[r2SCAN meta-GGA] PbRa4O5 in I4: formation enthalpy = -2.28 eV/atom
[r2SCAN meta-GGA] Ir5Rh6Co in Immm: formation enthalpy = 0.00 eV/atom
[r²SCAN+rVV10] RhAuSb6 in C2/m: formation enthalpy = -0.16 eV/atom
[r²SCAN+rVV10] Sc2S3-type Yb2Se3: formation enthalpy = -1.84 eV/atom [expt.: formation enthalpy -965.7 kJ/mol (298 K, direct synthesis calorimetry)]
[r2SCAN meta-GGA] CaLa2Pd4Al3 in P-4m2: formation enthalpy = -0.78 eV/atom
[r2SCAN meta-GGA] Al2La3Ge2 in C2/m: formation enthalpy = -0.76 eV/atom
[r2SCAN meta-GGA] Zn3Cu3Rh2 in Pmmm: formation enthalpy = -0.29 eV/atom
[r2SCAN meta-GGA] Al12TaMg16 in R3m: formation enthalpy = 0.01 eV/atom
[r²SCAN+U+rVV10] Al2MnI2Br6 in C2/m: formation enthalpy = -1.12 eV/atom
[r2SCAN meta-GGA] Ag2LaSi2 in I4/mmm: formation enthalpy = -0.49 eV/atom
[r2SCAN meta-GGA] Ba21Si2O5 in Fd-3m: formation enthalpy = -1.06 eV/atom
[r²SCAN+rVV10] Zn2MgK2Se4 in C2/m: formation enthalpy = -1.20 eV/atom
[r2SCAN meta-GGA] GdRaB12 in P4/mmm: formation enthalpy = -0.45 eV/atom
[r²SCAN+U] double perovskite MnNiDy2O6: formation enthalpy = -2.90 eV/atom
[r2SCAN meta-GGA] CuAg2Ga8 in Immm: formation enthalpy = 0.07 eV/atom
[r²SCAN+rVV10] C9H14ClNO6 in C2/c: formation enthalpy = -0.59 eV/atom